Crystal  Symmetry  Functional  Remark  Result
Cs2AuAs  Cmcm  r²SCAN  without LO-TO splitting  highest phonon wavenumber at q = 0 (without LO–TO splitting) 200 cm-1
Mn2SiSe4  Cmmm  PBEsol  -  theoretical band-gap energy 0.00 eV
LiTlO  R-3m  LDA  -  K0 45 GPa
MgSc2SnN4  I-42m  HSE06  -  V/N 14.2 Å3/atom